PdGa (P213), (001) surface, 14.6 Å film by DFT (r2SCAN) -> vacuum work function 4.45 eV
η-Sn4Au (010) surface (#68), 5.9 Å thick film by DFT (PBEsol) -> vacuum work function 3.77 eV
MgCaP (100) surface (#139), 10.2 Å thick film by hybrid DFT (HSE06) (remark: doubtful) -> vacuum work function 3.24 eV
SnGaCu2La (100) surface (#129), 4.4 Å thick film by HISS (remark: doubtful: the cells may differ in a second way, such as a distortion that only some of them made, so their differences needn't come from the stated change) -> vacuum work function 4.24 eV